{"formula": "Ge2 Ir1 Mo2 Ni1(001) surface", "sg": "No. 115", "case": "12.6 Å slab", "xc": "r2SCAN meta-GGA", "surface energy [J/m2]": 1.43}
{"formula": "W2Ga2Al7", "sg": "C2/m", "case": "(010) surface, 4.1 Å film", "xc": "HSE06 hybrid DFT", "remark": "doubtful: it includes the strain energy of another functional's geometry", "surface energy [J/m2]": 1.56}
{"formula": "Ag3Cu2Al3", "sg": "R3m", "case": "(11-20) surface, 7.1 Å film", "xc": "HSE12s", "remark": "doubtful: it includes the strain energy of another functional's geometry", "surface energy [J/m2]": 0.97}
{"formula": "As1 Ba2 Mg1 Sb1(100) surface", "sg": "No. 36", "case": "7.1 Å slab", "xc": "HSE06 hybrid DFT", "surface energy [J/m2]": 0.75}
{"formula": "Sc3VRu4", "sg": "P4/mmm", "case": "(110) surface, 6.6 Å film", "xc": "DFT (PBEsol)", "surface energy [J/m2]": 2.29}
{"formula": "Gd1 La2 O3(10-10) surface", "sg": "No. 164", "case": "12.2 Å slab", "xc": "r2SCAN meta-GGA", "surface energy [J/m2]": 1.09}
{"formula": "monoclinic NiCo2Se4", "sg": "C2/m", "case": "(001) surface, 10.5 Å film", "xc": "DFT (PBEsol)", "surface energy [J/m2]": 1.30}
{"formula": "Ag3 Ga1 Mg1 Zn1(001) surface", "sg": "No. 11", "case": "8.9 Å slab", "xc": "WC", "remark": "doubtful: it includes the strain energy of another functional's geometry", "surface energy [J/m2]": 0.96}
{"formula": "Ga1 Hf1 V1(100) surface", "sg": "No. 129", "case": "5.5 Å slab", "xc": "HSE06 hybrid DFT", "remark": "doubtful: it includes the strain energy of another functional's geometry", "surface energy [J/m2]": 2.43}
{"formula": "Al4 Co3(10-11) surface", "sg": "No. 166", "case": "6.8 Å slab", "xc": "r2SCAN+rVV10", "surface energy [J/m2]": 2.31}
{"formula": "SrGeSe3", "sg": "C2/m", "case": "(001) surface, 18.8 Å film", "xc": "DFT (PBEsol)", "surface energy [J/m2]": 0.20}
{"formula": "cotunnite-type MnF2(001) surface", "case": "13.7 Å slab", "xc": "r2SCAN meta-GGA", "remark": "not the ground state; doubtful: the cells may differ in a second way, such as a distortion that only some of them made, so their differences needn't come from the stated change", "surface energy [J/m2]": 0.47}
{"formula": "Ca3Pt2In3", "sg": "P-62m", "case": "(10-10) surface, 6.4 Å film", "xc": "optB88-vdW", "remark": "doubtful: it includes the strain energy of another functional's geometry", "surface energy [J/m2]": 0.95}
{"formula": "InAlPSb", "sg": "P3m1", "case": "(11-20) surface, 6.3 Å film", "xc": "r2SCAN meta-GGA", "surface energy [J/m2]": 0.51}
{"formula": "Ge1 Hf1(001) surface", "sg": "No. 225", "case": "10.7 Å slab", "xc": "optB88-vdW", "surface energy [J/m2]": 1.11}
{"formula": "YPdAl", "sg": "Pnma", "case": "(001) surface, 15.3 Å film", "xc": "r2SCAN+D3(BJ)-ATM", "surface energy [J/m2]": 1.70}
{"formula": "Ca1 La2 Ni2(110) surface", "sg": "No. 65", "case": "12.1 Å slab", "xc": "r2SCAN meta-GGA", "surface energy [J/m2]": 0.88}
{"formula": "FrCuO", "sg": "Cmcm", "case": "(100) surface, 9.1 Å film", "xc": "HISS+SOC", "remark": "doubtful: it includes the strain energy of another functional's geometry", "surface energy [J/m2]": 0.22}
{"formula": "Ag1 Al1 Zr1(10-10) surface", "sg": "No. 189", "case": "17.6 Å slab", "xc": "HSE06 hybrid DFT", "remark": "doubtful: it includes the strain energy of another functional's geometry", "surface energy [J/m2]": 1.91}
{"formula": "MnP-type ZrTe(110) surface", "case": "10.0 Å slab", "xc": "WC", "remark": "doubtful: it includes the strain energy of another functional's geometry", "surface energy [J/m2]": 1.30}
{"formula": "Cd1 Se2 Te2 Zn3(11-20) surface", "sg": "No. 156", "case": "6.3 Å slab", "xc": "HSE06 hybrid DFT", "surface energy [J/m2]": 0.20}
{"formula": "Ba2 Se3(010) surface", "sg": "No. 36", "case": "8.8 Å slab", "xc": "DFT (PBEsol)", "surface energy [J/m2]": 0.26}
{"formula": "In1 Pt1 U1(10-10) surface", "sg": "No. 189", "case": "18.9 Å slab", "xc": "PET-OMat-S (machine-learned potential)", "surface energy [J/m2]": 1.20}
{"formula": "Mo1 V1(100) surface", "sg": "No. 129", "case": "12.2 Å slab", "xc": "DFT-LDA", "remark": "doubtful: it includes the strain energy of another functional's geometry", "surface energy [J/m2]": 3.64}
{"formula": "Cr1 Ge2(001) surface", "sg": "No. 62", "case": "4.1 Å slab", "xc": "HSE06 hybrid DFT", "remark": "doubtful: it includes the strain energy of another functional's geometry", "surface energy [J/m2]": 0.66}
{"formula": "InGa2Al2Sb5", "sg": "Cm", "case": "(010) surface, 6.6 Å film", "xc": "HISS", "remark": "doubtful: it includes the strain energy of another functional's geometry", "surface energy [J/m2]": 0.64}
{"formula": "Ge3 Se1 Te2(11-20) surface", "sg": "No. 156", "case": "4.1 Å slab", "xc": "BEEF-vdW", "remark": "doubtful: it includes the strain energy of another functional's geometry", "surface energy [J/m2]": 0.22}
{"formula": "Cr1 Mo2 W1(110) surface", "sg": "No. 99", "case": "4.3 Å slab", "xc": "HSE06 hybrid DFT", "remark": "doubtful: it includes the strain energy of another functional's geometry", "surface energy [J/m2]": 3.29}
{"formula": "Ba3 F3 N1(010) surface", "sg": "No. 11", "case": "6.0 Å slab", "xc": "DFT (PBEsol)", "surface energy [J/m2]": 0.50}
{"formula": "HfTiMoCo", "sg": "F-43m", "case": "(110) surface, 6.6 Å film", "xc": "DFT-LDA", "remark": "doubtful: it includes the strain energy of another functional's geometry", "surface energy [J/m2]": 2.79}
{"formula": "O2 Sr1(010) surface", "sg": "No. 15", "case": "5.7 Å slab", "xc": "r2SCAN meta-GGA", "surface energy [J/m2]": 1.22}
{"formula": "BaTiV2O8", "sg": "P-3m1", "case": "(10-10) surface, 4.8 Å film", "xc": "r2SCAN meta-GGA", "surface energy [J/m2]": 1.86}